Computed values

SevenNet-l3i5 (machine-learned potential) gives orthorhombic MgTiSnO5 in Cmc2_1, No. 36 a polycrystalline shear wave velocity of 3.658 km s⁻¹ and a Debye temperature from elastic constants of 523.5 K.
PET-OMat-S (machine-learned potential) gives rhombohedral Ni6Al5In4 in R3, No. 146 a polycrystalline shear wave velocity of 3.123 km s⁻¹ and a Debye temperature from elastic constants of 412.4 K.
EAM (force field) predicts that CoCu3 in Pm-3m has a polycrystalline shear wave velocity of 2.503 km s⁻¹ and a Debye temperature from elastic constants of 367.9 K.
PET-OMat-S+D3(BJ) (machine-learned potential) predicts that monoclinic CdHgBeZnS4 in Cm, No. 8 has a polycrystalline shear wave velocity of 2.086 km s⁻¹ and a Debye temperature from elastic constants of 254.2 K.